{"formula": "tetragonal ordered Ta0.5Nb0.5Ni7", "sg": "P4/mmm", "xc": "r2SCAN", "ρλ product along the least favorable axis [×10⁻¹⁶ Ω m²]": 30.2, "spin polarization of the current [%]": 23}